| compound | symmetry | functional | calculated electronic band gap [eV] |
|---|---|---|---|
| Ag1 I4 Li3 | Pmn21 | HSE | 4.44 |
| Cl2 O6 Sr1 | Fdd2 | DD-r2SCANH with spin-orbit coupling | 9.55 |